* CrMoRh₆ (space group P4/mmm, no. 123): r2SCAN Drude plasma frequency 5.72 eV, Fermi-surface rms average of vF 4.55 ×10⁵ m/s, ρ0 × λ 7.49 ×10⁻¹⁶ Ω m², lowest Drude plasma frequency 5.46 eV, ωp,max 5.84 eV, product of bulk resistivity and mean free path (ρ0λ) along the optimal axis 7.35 ×10⁻¹⁶ Ω m²
* P₂TiV (space group P-3m1, no. 164): r2SCAN Drude plasma frequency 2.62 eV, Fermi-surface rms average of vF 2.64 ×10⁵ m/s, ρ0 × λ 20.4 ×10⁻¹⁶ Ω m², lowest Drude plasma frequency 2.14 eV, ωp,max 2.83 eV, product of bulk resistivity and mean free path (ρ0λ) along the optimal axis 17.3 ×10⁻¹⁶ Ω m²
* LiNiCr4Se8 (space group F-43m): r2SCAN Drude plasma frequency 0.92 eV, Fermi-surface rms average of vF 1.64 ×10⁵ m/s, ρ0 × λ 116 ×10⁻¹⁶ Ω m², transport spin polarization -38 %
* Al₅SbSr₅ (space group P-6m2, no. 187): r2SCAN Drude plasma frequency 0.56 eV, Fermi-surface rms average of vF 2.45 ×10⁵ m/s, ρ0 × λ 419 ×10⁻¹⁶ Ω m², lowest Drude plasma frequency 0.54 eV, ωp,max 0.60 eV, product of bulk resistivity and mean free path (ρ0λ) along the optimal axis 398 ×10⁻¹⁶ Ω m²
* AgGaY₃ (space group Cmcm, no. 63): r2SCAN Drude plasma frequency 1.80 eV, Fermi-surface rms average of vF 2.27 ×10⁵ m/s, ρ0 × λ 39.3 ×10⁻¹⁶ Ω m², lowest Drude plasma frequency 1.24 eV, ωp,max 2.03 eV, product of bulk resistivity and mean free path (ρ0λ) along the optimal axis 31.4 ×10⁻¹⁶ Ω m²
* Al₂IrPdSr (space group P4/nmm, no. 129): r2SCAN Drude plasma frequency 4.49 eV, Fermi-surface rms average of vF 5.65 ×10⁵ m/s, ρ0 × λ 14.5 ×10⁻¹⁶ Ω m², lowest Drude plasma frequency 3.61 eV, ωp,max 4.87 eV, product of bulk resistivity and mean free path (ρ0λ) along the optimal axis 12.2 ×10⁻¹⁶ Ω m²
* P₂Rh₇Sr₃ (space group R-3m, no. 166): r2SCAN Drude plasma frequency 3.37 eV, Fermi-surface rms average of vF 3.52 ×10⁵ m/s, ρ0 × λ 16.2 ×10⁻¹⁶ Ω m², lowest Drude plasma frequency 2.92 eV, ωp,max 4.12 eV, product of bulk resistivity and mean free path (ρ0λ) along the optimal axis 11.4 ×10⁻¹⁶ Ω m²
* BaGe₃Pd (space group I4mm, no. 107): r2SCAN Drude plasma frequency 4.97 eV, Fermi-surface rms average of vF 7.88 ×10⁵ m/s, ρ0 × λ 16.7 ×10⁻¹⁶ Ω m², lowest Drude plasma frequency 3.93 eV, ωp,max 5.41 eV, product of bulk resistivity and mean free path (ρ0λ) along the optimal axis 14.9 ×10⁻¹⁶ Ω m²
* Al₈MgPt₆ (space group R-3, no. 148): r2SCAN Drude plasma frequency 4.99 eV, Fermi-surface rms average of vF 8.45 ×10⁵ m/s, ρ0 × λ 18.1 ×10⁻¹⁶ Ω m², lowest Drude plasma frequency 4.33 eV, ωp,max 5.29 eV, product of bulk resistivity and mean free path (ρ0λ) along the optimal axis 16.5 ×10⁻¹⁶ Ω m²
* Pt₅V₄Zn (space group P4/mmm, no. 123): r2SCAN Drude plasma frequency 3.97 eV, Fermi-surface rms average of vF 3.64 ×10⁵ m/s, ρ0 × λ 12.6 ×10⁻¹⁶ Ω m², lowest Drude plasma frequency 3.84 eV, ωp,max 4.03 eV, product of bulk resistivity and mean free path (ρ0λ) along the optimal axis 11.6 ×10⁻¹⁶ Ω m²
* Mg8IrGa2 (space group C2/m): r2SCAN Drude plasma frequency 4.85 eV, Fermi-surface rms average of vF 7.58 ×10⁵ m/s, ρ0 × λ 16.8 ×10⁻¹⁶ Ω m², lowest Drude plasma frequency 4.46 eV, ωp,max 5.04 eV, product of bulk resistivity and mean free path (ρ0λ) along the optimal axis 15.6 ×10⁻¹⁶ Ω m²
* CaPt3In2 (space group P6/mmm): r2SCAN Drude plasma frequency 5.55 eV, Fermi-surface rms average of vF 9.10 ×10⁵ m/s, ρ0 × λ 15.5 ×10⁻¹⁶ Ω m², lowest Drude plasma frequency 3.39 eV, ωp,max 8.33 eV, product of bulk resistivity and mean free path (ρ0λ) along the optimal axis 7.63 ×10⁻¹⁶ Ω m²
* CaMg₄ (space group Immm, no. 71): r2SCAN Drude plasma frequency 5.65 eV, Fermi-surface rms average of vF 7.51 ×10⁵ m/s, ρ0 × λ 12.5 ×10⁻¹⁶ Ω m², lowest Drude plasma frequency 4.65 eV, ωp,max 6.39 eV, product of bulk resistivity and mean free path (ρ0λ) along the optimal axis 10.7 ×10⁻¹⁶ Ω m²
* CaNi₂Sb₂ (space group P4/nmm, no. 129): r2SCAN Drude plasma frequency 4.22 eV, Fermi-surface rms average of vF 4.86 ×10⁵ m/s, ρ0 × λ 14.3 ×10⁻¹⁶ Ω m², lowest Drude plasma frequency 3.29 eV, ωp,max 4.61 eV, product of bulk resistivity and mean free path (ρ0λ) along the optimal axis 12.1 ×10⁻¹⁶ Ω m²
* C₅Nb₅Zr (space group C2/m, no. 12): r2SCAN Drude plasma frequency 3.49 eV, Fermi-surface rms average of vF 4.22 ×10⁵ m/s, ρ0 × λ 18.6 ×10⁻¹⁶ Ω m², lowest Drude plasma frequency 2.95 eV, ωp,max 3.82 eV, product of bulk resistivity and mean free path (ρ0λ) along the optimal axis 16.3 ×10⁻¹⁶ Ω m²
* YHf2Cu6 (space group P6/mmm): r2SCAN Drude plasma frequency 4.59 eV, Fermi-surface rms average of vF 4.61 ×10⁵ m/s, ρ0 × λ 12.1 ×10⁻¹⁶ Ω m², lowest Drude plasma frequency 4.31 eV, ωp,max 4.72 eV, product of bulk resistivity and mean free path (ρ0λ) along the optimal axis 12.0 ×10⁻¹⁶ Ω m²
* As₄Hf₂NiPd₃Zr (space group Pm, no. 6): r2SCAN Drude plasma frequency 0.92 eV, Fermi-surface rms average of vF 2.13 ×10⁵ m/s, ρ0 × λ 137 ×10⁻¹⁶ Ω m², lowest Drude plasma frequency 0.58 eV, ωp,max 1.19 eV, product of bulk resistivity and mean free path (ρ0λ) along the optimal axis 78.3 ×10⁻¹⁶ Ω m²
* RhPt3B2 (space group C2/m): r2SCAN Drude plasma frequency 5.43 eV, Fermi-surface rms average of vF 6.48 ×10⁵ m/s, ρ0 × λ 12.0 ×10⁻¹⁶ Ω m², lowest Drude plasma frequency 4.95 eV, ωp,max 5.68 eV, product of bulk resistivity and mean free path (ρ0λ) along the optimal axis 11.1 ×10⁻¹⁶ Ω m²
* IrNi (space group R-3m, no. 166): r2SCAN Drude plasma frequency 7.23 eV, Fermi-surface rms average of vF 4.90 ×10⁵ m/s, ρ0 × λ 5.45 ×10⁻¹⁶ Ω m², lowest Drude plasma frequency 5.98 eV, ωp,max 7.78 eV, product of bulk resistivity and mean free path (ρ0λ) along the optimal axis 5.07 ×10⁻¹⁶ Ω m²
* Y2RhGa2 (space group C2/m): r2SCAN Drude plasma frequency 2.73 eV, Fermi-surface rms average of vF 3.65 ×10⁵ m/s, ρ0 × λ 25.6 ×10⁻¹⁶ Ω m², lowest Drude plasma frequency 1.65 eV, ωp,max 3.66 eV, product of bulk resistivity and mean free path (ρ0λ) along the optimal axis 14.8 ×10⁻¹⁶ Ω m²
* Li3Ag2Ge3 (space group Pn-3m): r2SCAN Drude plasma frequency 4.33 eV, Fermi-surface rms average of vF 7.85 ×10⁵ m/s, ρ0 × λ 22.5 ×10⁻¹⁶ Ω m²
* InN₂SnSr₄ (space group Amm2, no. 38): r2SCAN+rVV10 Drude plasma frequency 2.86 eV, Fermi-surface rms average of vF 5.61 ×10⁵ m/s, ρ0 × λ 38.6 ×10⁻¹⁶ Ω m², lowest Drude plasma frequency 0.35 eV, ωp,max 4.50 eV, product of bulk resistivity and mean free path (ρ0λ) along the optimal axis 17.5 ×10⁻¹⁶ Ω m²
* La₆Pd₃Rh (space group P2₁/c, no. 14): r2SCAN Drude plasma frequency 1.64 eV, Fermi-surface rms average of vF 1.87 ×10⁵ m/s, ρ0 × λ 37.4 ×10⁻¹⁶ Ω m², lowest Drude plasma frequency 1.50 eV, ωp,max 1.81 eV, product of bulk resistivity and mean free path (ρ0λ) along the optimal axis 34.2 ×10⁻¹⁶ Ω m²
* La2Au3ZnAl4 (space group P-4m2): r2SCAN Drude plasma frequency 4.70 eV, Fermi-surface rms average of vF 6.28 ×10⁵ m/s, ρ0 × λ 14.7 ×10⁻¹⁶ Ω m², lowest Drude plasma frequency 3.57 eV, ωp,max 5.17 eV, product of bulk resistivity and mean free path (ρ0λ) along the optimal axis 12.3 ×10⁻¹⁶ Ω m²